Computed values

crystal & symmetry & functional & result \\
\hline
Mg$_2$ZnAl$_3$ & Cm & r2SCAN & Zn 3d orbital occupancy per atom 9.9; mean energy of the filled zinc 3d states measured from the Fermi level -7.91 eV; Al 3p orbital occupancy per atom 2.8; mean energy of the filled aluminum 3p states measured from the Fermi level -3.25 eV \\
ScCo$_6$Ga$_6$ & Immm & r2SCAN & Sc 3d orbital occupancy per atom 2.0; mean energy of the filled scandium 3d states measured from the Fermi level -2.30 eV; Co 3d orbital occupancy per atom 7.8; mean energy of the filled cobalt 3d states measured from the Fermi level -2.74 eV; Ga 4s orbital occupancy per atom 1.2; mean energy of the filled gallium 4s states measured from the Fermi level -6.93 eV \\
TaFeCo$_2$ & P4/mmm & r2SCAN & Ta 5d orbital occupancy per atom 4.1; mean energy of the filled tantalum 5d states measured from the Fermi level -3.35 eV; Fe 3d orbital occupancy per atom 6.7; mean energy of the filled iron 3d states measured from the Fermi level -2.66 eV; Co 3d orbital occupancy per atom 7.9; mean energy of the filled cobalt 3d states measured from the Fermi level -2.03 eV \\
Mg2Au2Zn & Immm & r2SCAN & Au 5d orbital occupancy per atom 9.8; mean energy of the filled gold 5d states measured from the Fermi level -5.26 eV; Zn 3d orbital occupancy per atom 10; mean energy of the filled zinc 3d states measured from the Fermi level -7.66 eV \\
KAlVF$_6$ & Imma & r2SCAN+U & F 2p orbital occupancy per atom 5.7; mean energy of the filled fluorine 2p states measured from the valence band edge -6.66 eV \\
Nd$_2$Co$_{15}$Ga$_2$ & R$\bar{3}$m & r2SCAN & Ga 4p orbital occupancy per atom 2.6; mean energy of the filled gallium 4p states measured from the Fermi level -4.39 eV \\
Fe$_3$InSn$_5$ & P6/mmm & r2SCAN & Sn 5s orbital occupancy per atom 1.5; mean energy of the filled tin 5s states measured from the Fermi level -7.33 eV; Sn 5p orbital occupancy per atom 2.7; mean energy of the filled tin 5p states measured from the Fermi level -3.26 eV \\
Ti$_6$TaSn & Amm2 & r2SCAN & Sn 5p orbital occupancy per atom 3.3; mean energy of the filled tin 5p states measured from the Fermi level -3.28 eV \\
cementite (Fe$_3$C) & Pnma & r2SCAN & Fe 3d orbital occupancy per atom 6.7; mean energy of the filled iron 3d states measured from the Fermi level -2.84 eV; C 2p orbital occupancy per atom 3.5; mean energy of the filled carbon 2p states measured from the Fermi level -5.69 eV \\
ordered Pd$_3$In$_{1.5}$Ga$_{0.5}$ & P2$_1$/m & r2SCAN & Pd 4d orbital occupancy per atom 9.4; mean energy of the filled palladium 4d states measured from the Fermi level -3.11 eV; In 5s orbital occupancy per atom 1.0; mean energy of the filled indium 5s states measured from the Fermi level -6.58 eV; In 5p orbital occupancy per atom 2.0; mean energy of the filled indium 5p states measured from the Fermi level -3.83 eV \\
Sr2Pd4AuGe3 & P-4m2 & r2SCAN & Pd 4d orbital occupancy per atom 9.4; mean energy of the filled palladium 4d states measured from the Fermi level -3.33 eV; Au 5d orbital occupancy per atom 9.8; mean energy of the filled gold 5d states measured from the Fermi level -4.45 eV; Ge 4s orbital occupancy per atom 1.6; mean energy of the filled germanium 4s states measured from the Fermi level -8.74 eV \\
Sr$_3$PdGa$_{10}$O$_{20}$ & C2/m & r2SCAN & O 2p orbital occupancy per atom 5.0; mean energy of the filled oxygen 2p states measured from the valence band edge -2.49 eV \\
AmRe$_3$O$_{12}$ & P6$_3$/m & r2SCAN & O 2p orbital occupancy per atom 4.7; mean energy of the filled oxygen 2p states measured from the valence band edge -3.80 eV \\
La$_2$Pd$_4$GaGe$_3$ & P$\bar{4}$m2 & r2SCAN & Ga 4s orbital occupancy per atom 1.2; mean energy of the filled gallium 4s states measured from the Fermi level -6.45 eV; Ga 4p orbital occupancy per atom 2.0; mean energy of the filled gallium 4p states measured from the Fermi level -2.85 eV; Ge 4s orbital occupancy per atom 1.4; mean energy of the filled germanium 4s states measured from the Fermi level -8.87 eV \\
ScWReO$_8$ & P3m1 & r2SCAN+rVV10 & Sc 3d orbital occupancy per atom 1.1; mean energy of the filled scandium 3d states measured from the valence band edge -2.94 eV; W 5d orbital occupancy per atom 3.1; mean energy of the filled tungsten 5d states measured from the valence band edge -3.28 eV; Re 5d orbital occupancy per atom 3.8; mean energy of the filled rhenium 5d states measured from the valence band edge -4.93 eV \\
AgMnCrCl6 & P-31c & r2SCAN+U & Cl 3p orbital occupancy per atom 5.5; mean energy of the filled chlorine 3p states measured from the valence band edge -2.91 eV \\
Ba$_6$O$_3$NF$_2$ & C2/m & r2SCAN & F 2p orbital occupancy per atom 5.7; mean energy of the filled fluorine 2p states measured from the Fermi level -7.63 eV \\
La$_2$NiRhBi$_4$ & P$\bar{4}$m2 & r2SCAN+rVV10 & La 5d orbital occupancy per atom 2.2; La 4f orbital occupancy per atom 0.2; mean energy of the filled lanthanum 4f states measured from the Fermi level -1.65 eV; Ni 3d orbital occupancy per atom 9.0; mean energy of the filled nickel 3d states measured from the Fermi level -1.57 eV; Rh 4d orbital occupancy per atom 8.5 \\
ScCu$_6$Al & Pm$\bar{3}$ & r2SCAN & Sc 3d orbital occupancy per atom 2.2; mean energy of the filled scandium 3d states measured from the Fermi level -2.57 eV; Cu 3d orbital occupancy per atom 9.7; mean energy of the filled copper 3d states measured from the Fermi level -3.32 eV; Al 3p orbital occupancy per atom 2.8; mean energy of the filled aluminum 3p states measured from the Fermi level -3.96 eV \\
K4Ru2OBr10 & I4/mmm & r2SCAN+rVV10 & K 3p orbital occupancy per atom 6.0; mean energy of the filled potassium 3p states measured from the valence band edge -12.46 eV; Ru 4d orbital occupancy per atom 6.4; mean energy of the filled ruthenium 4d states measured from the valence band edge -2.50 eV; O 2p orbital occupancy per atom 4.5; mean energy of the filled oxygen 2p states measured from the valence band edge -6.21 eV \\
SrLa$_4$Pt$_4$ & I4/m & r2SCAN & La 5d orbital occupancy per atom 2.1; mean energy of the filled lanthanum 5d states measured from the Fermi level -2.73 eV; La 4f orbital occupancy per atom 0.2; mean energy of the filled lanthanum 4f states measured from the Fermi level -2.75 eV; Pt 5d orbital occupancy per atom 9.0; mean energy of the filled platinum 5d states measured from the Fermi level -3.53 eV \\
Mo3CoB3 & Cmcm & r2SCAN & Mo 4d orbital occupancy per atom 5.1; mean energy of the filled molybdenum 4d states measured from the Fermi level -3.61 eV; Co 3d orbital occupancy per atom 7.8; mean energy of the filled cobalt 3d states measured from the Fermi level -2.33 eV; B 2p orbital occupancy per atom 2.5; mean energy of the filled boron 2p states measured from the Fermi level -4.94 eV \\
Pd$_4$SnTe$_5$ & C2/m & r2SCAN+rVV10 & Pd 4d orbital occupancy per atom 9.2; mean energy of the filled palladium 4d states measured from the Fermi level -3.40 eV; Sn 5s orbital occupancy per atom 1.6; mean energy of the filled tin 5s states measured from the Fermi level -7.50 eV; Sn 5p orbital occupancy per atom 2.3; mean energy of the filled tin 5p states measured from the Fermi level -3.63 eV \\
C$_{14}$H$_{18}$F$_6$N$_2$O$_2$ & P$\bar{1}$ & r2SCAN+rVV10 & N 2p orbital occupancy per atom 3.3; mean energy of the filled nitrogen 2p states measured from the valence band edge -4.71 eV; F 2p orbital occupancy per atom 5.1; mean energy of the filled fluorine 2p states measured from the valence band edge -6.02 eV \\
Cu(SO4)2 & C2/m & r2SCAN+rVV10 & Cu 3d orbital occupancy per atom 9.0; mean energy of the filled copper 3d states measured from the valence band edge -3.50 eV; S 3p orbital occupancy per atom 1.2; mean energy of the filled sulfur 3p states measured from the valence band edge -6.20 eV; O 2p orbital occupancy per atom 4.7; mean energy of the filled oxygen 2p states measured from the valence band edge -3.21 eV \\
Ba2LaIrO6 & P42/m & r2SCAN & Ba 5p orbital occupancy per atom 5.9; mean energy of the filled barium 5p states measured from the valence band edge -12.40 eV; La 5d orbital occupancy per atom 1.3; mean energy of the filled lanthanum 5d states measured from the valence band edge -3.62 eV; La 4f orbital occupancy per atom 0.3; mean energy of the filled lanthanum 4f states measured from the valence band edge -2.74 eV \\
TaNi$_6$Cu & P$\bar{6}$m2 & r2SCAN & Ta 5d orbital occupancy per atom 4.1; mean energy of the filled tantalum 5d states measured from the Fermi level -3.44 eV; Ni 3d orbital occupancy per atom 8.9; mean energy of the filled nickel 3d states measured from the Fermi level -1.90 eV; Cu 3d orbital occupancy per atom 9.7; mean energy of the filled copper 3d states measured from the Fermi level -2.81 eV \\
K$_2$RaCl$_4$ & Cmcm & r2SCAN+rVV10 & K 3p orbital occupancy per atom 6.0; mean energy of the filled potassium 3p states measured from the valence band edge -10.84 eV; Cl 3p orbital occupancy per atom 5.8; mean energy of the filled chlorine 3p states measured from the valence band edge -0.73 eV \\
K3Y3TiS8 & R-3m & r2SCAN+rVV10 & K 3p orbital occupancy per atom 6.0; mean energy of the filled potassium 3p states measured from the valence band edge -12.88 eV; Y 4d orbital occupancy per atom 1.8; Ti 3d orbital occupancy per atom 2.5; S 3p orbital occupancy per atom 4.9; mean energy of the filled sulfur 3p states measured from the valence band edge -1.72 eV \\
Ba$_8$PtO$_2$ & C2/m & r2SCAN+rVV10 & Ba 5p orbital occupancy per atom 5.9; mean energy of the filled barium 5p states measured from the Fermi level -14.31 eV; Pt 5d orbital occupancy per atom 9.5; mean energy of the filled platinum 5d states measured from the Fermi level -3.05 eV; O 2p orbital occupancy per atom 5.3; mean energy of the filled oxygen 2p states measured from the Fermi level -3.91 eV \\
Rb$_2$SrNpTe$_4$ & P2/m & r2SCAN+rVV10 & Rb 4p orbital occupancy per atom 6.0; mean energy of the filled rubidium 4p states measured from the valence band edge -11.01 eV; Np 6d orbital occupancy per atom 2.3; Np 5f orbital occupancy per atom 4.0; mean energy of the filled neptunium 5f states measured from the valence band edge -1.13 eV; Te 5s orbital occupancy per atom 1.8 \\
Y$_2$MgZn$_{16}$ & R3m & r2SCAN & Y 4d orbital occupancy per atom 3.0; mean energy of the filled yttrium 4d states measured from the Fermi level -2.08 eV; Zn 3d orbital occupancy per atom 10; mean energy of the filled zinc 3d states measured from the Fermi level -7.78 eV \\